Compound; System; Method; ¹¹⁵In nuclear quadrupole coupling constant [MHz]; Site spin magnetisation (Voronoi-cell integration) [electrons]
cubic In₂O₃; indium-site iridium (Ir_In), charge +2, spin 1, on the In site with 6 O at a mean 2.18 Å, about Ci symmetry, nucleus: In with 6 O at 2.10 to 2.37 Å, 3.37 Å from the atom with the most spin, mean of 2 alike; PBEsol on HSE06 geometries; -158; 0.014